According to PET-MAD-S 1.6 (machine-learned potential), CdZnS$_2$ (#115) has a total energy with respect to the P63mc structure of -18.09 meV/atom. According to LDA, 2H-SiC (#186) (starting from the wurtzite structure) has a total energy with respect to the P63mc structure of 3.52 meV/atom. At the LDA level, BaO (P63/mmc) shows a total energy with respect to the P63mc structure of -46.20 meV/atom. According to r²SCAN, BaPdO$_3$ (#194) has a total energy with respect to the P63mc structure of 9.39 meV/atom. At the RPA@r²SCAN level, CaAuAs (P-6m2) (remark: doubtful: it includes the strain energy of another functional's geometry) shows a total energy with respect to the P63mc structure of 52.48 meV/atom.